r2SCAN run on Cm6TeO12 (R-3) finished: second-order elastic constant C15 = -1.2 GPa
r2SCAN run on Ti₄Ta₂Nb₂W (P-1) finished: second-order elastic constant C45 = 8.5 GPa, second-order elastic constant C46 = 2.2 GPa, second-order elastic constant C56 = 10.4 GPa